rev-vdW-DF2 gives decomposition of adsorbed Ru(PF$_3$)$_5$ to adsorbed Ru(PF$_3$)$_4$ and adsorbed PF$_3$ on Ru(0001) with 7.5 preadsorbed O atoms per nm² (in-plane cell area 1.59 nm²) (remark: this method missed its lab check on clean surfaces' barriers; the clean surface's cell may differ in width; the clean surface's value is doubtful) a change in transition-state energy from the clean surface, with both energies relative to the gas of 0.37 eV.
rev-vdW-DF2 predicts that the decomposition of surface-bound MoOCl$_4$ to surface-bound MoCl$_4$ and O on Mo(110) with 23.2 coadsorbed B atoms per nm² (in-plane cell area 1.12 nm²) (remark: this method missed its lab check on clean surfaces' barriers; an earlier saddle may be higher; it binds differently on the clean surface) has a change in transition-state energy from the clean surface, with both energies relative to the gas of 4.92 eV.
r²SCAN+rVV10//rev-vdW-DF2 predicts that the reaction Cu(acac)2* → Cu(CH3C(O)CHC(CH2)O)(acac)* + H* on Al-terminated θ-CuAl2(001) precovered with 1.1 acac per nm² (1.83 nm² cell, acac: acetylacetonate) (remark: the same calculation in rev-vdW-DF2 missed its lab check on clean surfaces' barriers; the clean surface's value is doubtful) has a change in transition-state energy from the clean surface, with both energies relative to the gas of -0.47 eV.
RPBE//rev-vdW-DF2 predicts that the reaction Rh(cod)(Cp)* → Rh(cod)* + (Cp)* on Rh(111) precovered with 5.1 O per nm² (1.57 nm² cell, cod: 1,5-cyclooctadiene) (remark: the clean surface's value is doubtful; the saddle is mainly another motion than the bond's breaking) has a change in transition-state energy from the clean surface, with both energies relative to the gas of 0.16 eV.
r²SCAN+rVV10//rev-vdW-DF2 gives the decomposition of adsorbed IrF to Ir and F adatoms on Ir(211) precovered with 11.0 × 10¹⁴ O atoms/cm² (in-plane cell area 1.09 nm²) (remark: the same calculation in rev-vdW-DF2 missed its lab check on clean surfaces' barriers; the barrier may be too high, as the path starts above the reactants' lowest state; the layer rearranges into a higher form than its reference, and a lower one may exist; the search may have missed a lower arrangement of the layer) a change in transition-state energy from the clean surface, with both energies relative to the gas of 1.73 eV.
optB88-vdW//rev-vdW-DF2 predicts that the reaction Al(C2H5)3* → Al(C2H5)2* + C2H5* on Al/Ni-terminated NiAl(110) precovered with 3.0 (Cp) per nm² (in-plane cell area 1.64 nm²) (remark: the same calculation in rev-vdW-DF2 missed its lab check on clean surfaces' barriers; it binds differently on the clean surface; the clean surface's cell may differ in width) has a change in transition-state energy from the clean surface, with both energies relative to the gas of 1.26 eV.